[r2SCAN+rVV10] CeHCl₅ (C2/c): m_h* (12° from a) = 2.9 m_0, hole effective mass along the b axis = 10 m_0, m_h* (12° from c*) = 17 m_0
[r²SCAN] RuTi₄Hf (C2/m): imaginary part of the interband dielectric function at 0.5 eV = 68, imaginary part of the interband dielectric function at 0.75 eV = 45, imaginary part of the interband dielectric function at 1 eV = 34, imaginary part of the interband dielectric function at 1.25 eV = 28, imaginary part of the interband dielectric function at 1.5 eV = 29, imaginary part of the interband dielectric function at 2 eV = 27
[r2SCAN+U] Sr2YAlCr2O7 (Ima2): conduction-band effective mass = 0.88 m_0
[r2SCAN+rVV10] LaCm₃O₄Br₄ (Amm2): m_h* along a = 4.8 m_0, hole effective mass along the b axis = 15 m_0
[r²SCAN] AgAu₂Sb (Pmc2₁): N(E_F) = 0.33 per eV per atom
[r²SCAN] VTi₂Na₃Se₆ (C2/m): conduction-band effective mass = 1.80 m_0
[r²SCAN] Ru₃TaGe₂ (P4/mmm): ΔH_f = -0.28 eV atom⁻¹
[r2SCAN+U] Fe2Ti3W(PO4)6 (P1): modulus of the Fe atomic spin moment with SO coupling = 3.52 μ_B, modulus of the W atomic spin moment with SO coupling = 1.41 μ_B, net μ_spin (SOC) = 4.04 μB per formula unit
[r²SCAN] MoWSi₄ (P4/mmm): W 5d orbital occupancy per atom = 5.5, centroid of the occupied W 5d PDOS (E_F = 0) = -3.36 eV, Mo 4d orbital occupancy per atom = 5.7, centroid of the occupied Mo 4d PDOS (E_F = 0) = -3.18 eV, Si 3p orbital occupancy per atom = 2.7, centroid of the occupied Si 3p PDOS (E_F = 0) = -4.99 eV
[r²SCAN] Ir₇Hf₄Ge₆ (Im3̄m): shear elastic modulus = 104 GPa, elastic modulus (E) = 270 GPa, lateral contraction ratio ν = 0.30, theoretical density = 15.3 g/cm^3, bulk modulus = 222 GPa, universal elastic anisotropy index = 0.03
[r²SCAN] Cr2MnRh6 (C2/m): bulk resistivity times mean free path along the axis where the product is largest = 21.1 ×10⁻¹⁶ Ω m²
[r²SCAN] FeMn₂GeC (C2/m): Mn 3d orbital occupancy per atom = 5.6, centroid of the occupied Mn 3d PDOS (E_F = 0) = -2.98 eV, Fe 3d orbital occupancy per atom = 6.6, centroid of the occupied Fe 3d PDOS (E_F = 0) = -3.06 eV, Ge 4s orbital occupancy per atom = 1.6, centroid of the occupied Ge 4s PDOS (E_F = 0) = -9.46 eV
[r²SCAN] Zn₃SrGe₂ (C2/m): imaginary part of the interband dielectric function at 3 eV = 22, imaginary part of the interband dielectric function at 5 eV = 6.6
[HSE] Y₂Ba₃O₅Br₂ (I4/mmm): theoretical band gap E_g = 5.21 eV
[r²SCAN] Ba₅Si₂Bi (I4/mcm): mean Bader charge on barium atoms = 1.10 e, mean Bader charge on silicon atoms = -1.69 e, mean Bader charge on bismuth atoms = -1.92 e
[r²SCAN] TiVGaC (P-3m1): bulk modulus B = 169 GPa
[r2SCAN+rVV10] KTlAg2Cl6 (R3): ΔH_f = -1.10 eV atom⁻¹
[r2SCAN+rVV10] Hf2SbSe2 (R-3m): Hf 5d orbital occupancy per atom = 2.9, Sb 5s orbital occupancy per atom = 1.5, centroid of the occupied Sb 5s PDOS (E_F = 0) = -10.87 eV, Sb 5p orbital occupancy per atom = 3.8, centroid of the occupied Sb 5p PDOS (E_F = 0) = -4.03 eV, Se 4p orbital occupancy per atom = 4.5
[r²SCAN] Bi₂NiCoZr₄ (Pm): net magnetization = 0.00 μB/atom
[r2SCAN+U] Ta₃VP₆O₂₄ (P1): shear elastic modulus = 44.4 GPa, elastic modulus (E) = 111 GPa, lateral contraction ratio ν = 0.25, theoretical density = 4.03 g/cm^3, bulk modulus = 68.0 GPa, universal elastic anisotropy index = 1.5
[HSE] C₁₅H₁₃N₃O₂S (P1̄): theoretical direct band gap = 2.34 eV, theoretical E_g^SOC = 2.34 eV
[r2SCAN+U] NiSeO₂ (P1): bulk modulus B = 45 GPa
[r²SCAN] InNaP₂S₇ (C2): ΔH_f = -0.58 eV atom⁻¹
[r²SCAN] LaScGa (Cmcm): N(E_F) = 0.57 per eV per atom
[r2SCAN+U] Ta₂CrSr₃O₉ (P3̄m1): electric field gradient V_zz at Cr = 0.05 ×10²¹ V/m², (V_xx − V_yy)/V_zz at the Cr site = 0.00, magnitude of C_Q(Cr) = 0.198 MHz, highest NQR transition frequency for Cr = 0.099 MHz
[r²SCAN] OsKF₆ (R3̄), Mössbauer signal from 189Os nuclei: Os isomer shift relative to a ¹⁸⁹Ir source = 0.19 mm/s
[r²SCAN] YFe9Al2 (P4/mbm): ΔH_f = -0.07 eV atom⁻¹
[r²SCAN] Mg₅Y₄La (P4/mmm): ΔH_f = -0.11 eV atom⁻¹
[r²SCAN] La3CuAl3Ge2 (P-62m): electric field gradient V_zz at Ge = -13.9 ×10²¹ V/m², (V_xx − V_yy)/V_zz at the Ge site = 0.00, magnitude of C_Q(Ge) = 66.0 MHz, highest NQR transition frequency for Ge = 11.0 MHz
[HSE] Ga₂NiTe₄ (P1): theoretical direct band gap = 1.08 eV
[r2SCAN+rVV10 shifted to the HSE06 gap] Tm₂PmCs₃Te₆ (C2/m): n(589 nm, E ⊥ ab) = 2.62, refractive index at 589 nm for light polarized along b = 2.82, refractive index n along [100] at λ = 589 nm = 2.82
[HSE] PbNa (I4₁/acd): theoretical direct band gap = 0.35 eV, theoretical E_g^SOC = 0.34 eV, theoretical spin-orbit-corrected direct band-gap energy = 0.44 eV